## Cs2Pm2ZrS6 in C2/m
r²SCAN+rVV10 shifted to the HSE06 gap results
remark: 4f levels left out
direct absorption edge (α = 1 μm⁻¹): 3.36 eV
computed absorption onset relative to the band gap: 0.54 eV
direct absorption edge (α = 10 μm⁻¹): 3.53 eV
direct contribution to the absorption coefficient at 589 nm: 0.00 per μm
ideal PCE at 0.5 μm absorber thickness (direct transitions only): 1.8 %

## Al(OH)$_2$At·2H$_2$O in C2/c
r²SCAN shifted to the HSE06 gap + spin-orbit coupling results
direct absorption edge (α = 1 μm⁻¹): 3.90 eV
computed absorption onset relative to the band gap: 0.06 eV
direct absorption edge (α = 10 μm⁻¹): 4.84 eV
direct contribution to the absorption coefficient at 589 nm: 0.00 per μm
ideal PCE at 0.5 μm absorber thickness (direct transitions only): 0.1 %

## BaTc$_2$O$_8$ in C2/m
r²SCAN shifted to the HSE06 gap results
direct absorption edge (α = 1 μm⁻¹): 4.72 eV
computed absorption onset relative to the band gap: 0.14 eV
direct absorption edge (α = 10 μm⁻¹): 4.78 eV
direct contribution to the absorption coefficient at 589 nm: 0.00 per μm
ideal PCE at 0.5 μm absorber thickness (direct transitions only): 0.0 %

## PNF$_2$ in Cmc2$_1$
r²SCAN+rVV10 shifted to the HSE06 gap results
direct absorption edge (α = 1 μm⁻¹): 8.00 eV
computed absorption onset relative to the band gap: 0.34 eV
direct absorption edge (α = 10 μm⁻¹): 8.04 eV
direct contribution to the absorption coefficient at 589 nm: 0.00 per μm
ideal PCE at 0.5 μm absorber thickness (direct transitions only): 0.0 %

## K$_2$PdTe$_3$O$_{12}$ in R$\bar{3}$m
r²SCAN shifted to the HSE06 gap results
direct absorption edge (α = 1 μm⁻¹): 3.27 eV
computed absorption onset relative to the band gap: 0.23 eV
direct absorption edge (α = 10 μm⁻¹): 3.94 eV
direct contribution to the absorption coefficient at 589 nm: 0.00 per μm
ideal PCE at 0.5 μm absorber thickness (direct transitions only): 2.5 %

## MgAl2S4 in I-4
r²SCAN shifted to the HSE06 gap results
direct absorption edge (α = 1 μm⁻¹): 4.97 eV
computed absorption onset relative to the band gap: 0.52 eV
direct absorption edge (α = 10 μm⁻¹): 5.44 eV
direct contribution to the absorption coefficient at 589 nm: 0.00 per μm
ideal PCE at 0.5 μm absorber thickness (direct transitions only): 0.0 %

## Na3MgCo2O6 in C2
r²SCAN+U shifted to the HSE06 gap results
direct absorption edge (α = 1 μm⁻¹): 3.01 eV
computed absorption onset relative to the band gap: 0.08 eV
direct absorption edge (α = 10 μm⁻¹): 3.16 eV
direct contribution to the absorption coefficient at 589 nm: 0.00 per μm
ideal PCE at 0.5 μm absorber thickness (direct transitions only): 4.5 %

## orthorhombic Br3FeK in Pnma
r²SCAN+U+rVV10 shifted to the HSE06 gap results
direct absorption edge (α = 1 μm⁻¹): 3.88 eV
computed absorption onset relative to the band gap: 0.11 eV
direct absorption edge (α = 10 μm⁻¹): 4.06 eV
direct contribution to the absorption coefficient at 589 nm: 0.00 per μm
ideal PCE at 0.5 μm absorber thickness (direct transitions only): 0.1 %

## YNb$_2$O$_5$N in P1
r²SCAN shifted to the HSE06 gap results
direct absorption edge (α = 1 μm⁻¹): 3.65 eV
computed absorption onset relative to the band gap: 0.01 eV
direct absorption edge (α = 10 μm⁻¹): 4.22 eV
direct contribution to the absorption coefficient at 589 nm: 0.00 per μm
ideal PCE at 0.5 μm absorber thickness (direct transitions only): 0.7 %

## HgC$_2$NH$_2$I$_2$ in P$\bar{1}$
r²SCAN+rVV10 shifted to the HSE06 gap results
direct absorption edge (α = 1 μm⁻¹): 3.50 eV
computed absorption onset relative to the band gap: 0.16 eV
direct absorption edge (α = 10 μm⁻¹): 3.81 eV
direct contribution to the absorption coefficient at 589 nm: 0.00 per μm
ideal PCE at 0.5 μm absorber thickness (direct transitions only): 1.2 %

## RbBa$_2$PuO$_6$ in P2$_1$/c
r²SCAN shifted to the HSE06 gap results
direct absorption edge (α = 1 μm⁻¹): 3.46 eV
computed absorption onset relative to the band gap: 0.05 eV
direct absorption edge (α = 10 μm⁻¹): 3.57 eV
direct contribution to the absorption coefficient at 589 nm: 0.00 per μm
ideal PCE at 0.5 μm absorber thickness (direct transitions only): 1.4 %

## NaLi$_2$AsS$_4$ in Pmn2$_1$
r²SCAN shifted to the HSE06 gap results
direct absorption edge (α = 1 μm⁻¹): 3.70 eV
computed absorption onset relative to the band gap: 0.34 eV
direct absorption edge (α = 10 μm⁻¹): 4.04 eV
direct contribution to the absorption coefficient at 589 nm: 0.00 per μm
ideal PCE at 0.5 μm absorber thickness (direct transitions only): 0.6 %

## Rb$_3$NaCr$_2$O$_8$ in P$\bar{3}$m1
r²SCAN shifted to the HSE06 gap results
direct absorption edge (α = 1 μm⁻¹): 4.57 eV
computed absorption onset relative to the band gap: 0.03 eV
direct absorption edge (α = 10 μm⁻¹): 4.65 eV
direct contribution to the absorption coefficient at 589 nm: 0.00 per μm
ideal PCE at 0.5 μm absorber thickness (direct transitions only): 0.0 %

## Cr$_4$V$_2$O$_9$ in P$\bar{3}$c1
r²SCAN+U shifted to the HSE06 gap results
direct absorption edge (α = 1 μm⁻¹): 2.96 eV
computed absorption onset relative to the band gap: 0.06 eV
direct absorption edge (α = 10 μm⁻¹): 3.89 eV
direct contribution to the absorption coefficient at 589 nm: 0.00 per μm
ideal PCE at 0.5 μm absorber thickness (direct transitions only): 2.6 %

## GdBr2F in P63/mmc
r²SCAN+rVV10 shifted to the HSE06 gap results
direct absorption edge (α = 1 μm⁻¹): 4.76 eV
computed absorption onset relative to the band gap: 0.07 eV
direct absorption edge (α = 10 μm⁻¹): 5.17 eV
direct contribution to the absorption coefficient at 589 nm: 0.00 per μm
ideal PCE at 0.5 μm absorber thickness (direct transitions only): 0.0 %

## MnSn$_2$F$_6$ in C2/c
r²SCAN+U shifted to the HSE06 gap results
direct absorption edge (α = 1 μm⁻¹): 4.79 eV
computed absorption onset relative to the band gap: 0.68 eV
direct absorption edge (α = 10 μm⁻¹): 5.43 eV
direct contribution to the absorption coefficient at 589 nm: 0.00 per μm
ideal PCE at 0.5 μm absorber thickness (direct transitions only): 0.0 %

## Cs2TaF7 in C2/c
r²SCAN shifted to the HSE06 gap results
direct absorption edge (α = 1 μm⁻¹): 8.01 eV
computed absorption onset relative to the band gap: 0.28 eV
direct absorption edge (α = 10 μm⁻¹): 8.56 eV
direct contribution to the absorption coefficient at 589 nm: 0.00 per μm
ideal PCE at 0.5 μm absorber thickness (direct transitions only): 0.0 %

## Sr$_2$PbV$_2$O$_8$ in R3m
r²SCAN shifted to the HSE06 gap + spin-orbit coupling results
direct absorption edge (α = 1 μm⁻¹): 4.59 eV
computed absorption onset relative to the band gap: 0.08 eV
direct absorption edge (α = 10 μm⁻¹): 4.63 eV
direct contribution to the absorption coefficient at 589 nm: 0.00 per μm
ideal PCE at 0.5 μm absorber thickness (direct transitions only): 0.0 %

## C$_8$H$_{24}$N$_2$O$_4$S in P4$_2$/nmc
r²SCAN+rVV10 shifted to the HSE06 gap results
direct absorption edge (α = 1 μm⁻¹): 7.42 eV
computed absorption onset relative to the band gap: 1.56 eV
direct absorption edge (α = 10 μm⁻¹): 8.90 eV
direct contribution to the absorption coefficient at 589 nm: 0.00 per μm
ideal PCE at 0.5 μm absorber thickness (direct transitions only): 0.0 %

## Na$_3$LiCoTeO$_6$ in C2
r²SCAN+U shifted to the HSE06 gap results
direct absorption edge (α = 1 μm⁻¹): 4.19 eV
computed absorption onset relative to the band gap: 0.77 eV
direct absorption edge (α = 10 μm⁻¹): 5.16 eV
direct contribution to the absorption coefficient at 589 nm: 0.00 per μm
ideal PCE at 0.5 μm absorber thickness (direct transitions only): 0.1 %

## praseodymium oxyselenide in P$\bar{3}$m1
r²SCAN shifted to the HSE06 gap results
remark: 4f levels left out
direct absorption edge (α = 1 μm⁻¹): 4.08 eV
computed absorption onset relative to the band gap: 0.93 eV
direct absorption edge (α = 10 μm⁻¹): 4.52 eV
direct contribution to the absorption coefficient at 589 nm: 0.00 per μm
ideal PCE at 0.5 μm absorber thickness (direct transitions only): 0.0 %

## LiPoO$_2$Br in P2$_1$/m
r²SCAN shifted to the HSE06 gap + spin-orbit coupling results
direct absorption edge (α = 1 μm⁻¹): 3.71 eV
computed absorption onset relative to the band gap: 0.18 eV
direct absorption edge (α = 10 μm⁻¹): 3.77 eV
direct contribution to the absorption coefficient at 589 nm: 0.00 per μm
ideal PCE at 0.5 μm absorber thickness (direct transitions only): 0.5 %

## C16H12N2O in P1
r²SCAN+rVV10 shifted to the HSE06 gap results
direct absorption edge (α = 1 μm⁻¹): 3.81 eV
computed absorption onset relative to the band gap: 0.03 eV
direct absorption edge (α = 10 μm⁻¹): 3.98 eV
direct contribution to the absorption coefficient at 589 nm: 0.00 per μm
ideal PCE at 0.5 μm absorber thickness (direct transitions only): 0.2 %

## C$_{16}$H$_{12}$N$_2$O$_3$ in P$\bar{1}$
r²SCAN+rVV10 shifted to the HSE06 gap results
direct absorption edge (α = 1 μm⁻¹): 3.25 eV
computed absorption onset relative to the band gap: 0.09 eV
direct absorption edge (α = 10 μm⁻¹): 3.43 eV
direct contribution to the absorption coefficient at 589 nm: 0.00 per μm
ideal PCE at 0.5 μm absorber thickness (direct transitions only): 2.4 %